{"compound": "AlO₄W", "space_group": "C2/m, No. 12", "system": "substitutional germanium on the aluminum site, sublattice concentration 1/6", "method": "r²SCAN+rVV10", "ΔE_sub [eV]": 4.43}